DFT results

- orthorhombic SnGeO$_{4}$ (No. 65), v$_{\mathrm{Sn}}^{0}$, 24-atom supercell: PBE (remark: doubtful) net μ$_{spin}$ per cell 3.969 μ_B
- orthorhombic Nb$_{2}$OC (No. 44), v$_{\mathrm{Nb}}^{0}$ (next to 4 C and 2 O), 36-atom supercell: LDA (remark: doubtful) net μ$_{spin}$ per cell 0.349 μ_B, largest on-site spin moment 0.029 μ_B
- monoclinic Ga$_{3}$P$_{2}$As (No. 8), v$_{\mathrm{Ga}}^{0}$ (site 4 of 6), 36-atom supercell: LDA (remark: doubtful: the moment doesn't fit the electron count, so bands are partly filled on this k-mesh) net μ$_{spin}$ per cell 0.500 μ_B, largest on-site spin moment 0.051 μ_B
- CsRbPdCl6 (F-43m), neutral Rb vacancy, 36-atom cell: r²SCAN (remark: doubtful) net μ$_{spin}$ per cell 0.998 μ_B
- tetragonal Ga$_{2}$AlP$_{3}$ (No. 119), v$_{\mathrm{Al}}^{0}$, 30-atom supercell: PBEsol (remark: doubtful: the moment doesn't fit the electron count, so bands are partly filled on this k-mesh) net μ$_{spin}$ per cell 1.293 μ_B, largest on-site spin moment 0.098 μ_B
- orthorhombic Sn$_{3}$GeO$_{8}$ (No. 65), v$_{\mathrm{Sn}}^{0}$ (site 1 of 2), 24-atom supercell: AM05 net μ$_{spin}$ per cell 3.969 μ_B, largest on-site spin moment 0.705 μ_B
- 2H-MoS$_{2}$ (No. 194), v$_{\mathrm{Mo}}^{0}$, 24-atom supercell: PBE+D3(BJ) (remark: doubtful: the moment doesn't fit the electron count, so bands are partly filled on this k-mesh) net μ$_{spin}$ per cell 1.836 μ_B, largest on-site spin moment 0.244 μ_B
- vacancy-ordered double perovskite Rb2TeBr6 (Fm-3m), neutral Br vacancy, 36-atom cell: PBE net μ$_{spin}$ per cell 1 μ_B, largest on-site spin moment 0.278 μ_B
- monoclinic PbSb$_{2}$O$_{3}$S$_{3}$ (No. 8), Sn$_{\mathrm{Sb}}$, on 1 of 6 sublattice sites: LDA net μ$_{spin}$ per cell 0.999 μ_B, largest on-site spin moment 0.235 μ_B
- ilmenite-type MgMnO$_{3}$, Li$_{\mathrm{i}}^{0}$, 40-atom supercell: HSE06 net μ$_{spin}$ per cell 1 μ_B
- monoclinic ScTaO$_{4}$ (No. 15), v$_{\mathrm{Sc}}^{0}$, 24-atom supercell: PBE (remark: doubtful) net μ$_{spin}$ per cell 3 μ_B, largest on-site spin moment 0.530 μ_B
- trigonal Mo$_{4}$S$_{3}$Te$_{5}$ (No. 156), Sb$_{\mathrm{Te}}$ (site 1 of 5), on 1 of 15 sublattice sites: LDA (remark: doubtful) net μ$_{spin}$ per cell 0.000 μ_B, largest on-site spin moment 0.000 μ_B
- trigonal In$_{2}$Ga$_{2}$Se$_{3}$Te (No. 156), Pb$_{\mathrm{In}}$ (site 1 of 2), on 1 of 8 sublattice sites: PBE+D3(BJ) (remark: doubtful: the moment doesn't fit the electron count, so bands are partly filled on this k-mesh) net μ$_{spin}$ per cell 0.556 μ_B, largest on-site spin moment 0.085 μ_B
- trigonal Ca$_{2}$AsCl (No. 156), Ag$_{\mathrm{Ca}}$ (6-fold site), (0001) biaxial strain ε$_{∥}$ = +1.5% (ordered-cell indexing), 1 of 18 sublattice sites: PBE (remark: doubtful) net μ$_{spin}$ per cell 0.988 μ_B
- rhombohedral Al4C3 (R-3m), P substituting for C (5-fold site), 1 in 12: PBE (remark: doubtful) net μ$_{spin}$ per cell 0.104 μ_B, largest on-site spin moment 0.003 μ_B
- alpha-quartz GeO$_{2}$, N$_{\mathrm{O}}$, on 1 of 18 sublattice sites: PBEsol net μ$_{spin}$ per cell 1 μ_B, largest on-site spin moment 0.969 μ_B